Calculated properties

* Mn$_2$Fe$_3$ in Fmmm, -1.2% axial strain in the [010] direction: PET-OMat-S (machine-learned potential) energy relative to the unstrained cell 1.033 meV/atom, uniaxial stress, positive in tension -2.409 GPa
* Ti2Pt2GeSi in P-4m2, +1.5% biaxial strain in the (001) plane: LDA energy relative to the unstrained cell 4.872 meV/atom, mean in-plane stress, positive in tension 3.126 GPa
* marcasite-type FeSe2 in Pnnm, +2% biaxial strain in the (010) plane, other dimensions held: PBE energy relative to the unstrained cell 11.79 meV/atom, mean in-plane stress, positive in tension 5.539 GPa
* PbCdSeTe in R3m, -0.5% biaxial strain in the (0001) plane: RPBE energy relative to the unstrained cell 0.286 meV/atom, mean in-plane stress, positive in tension -0.297 GPa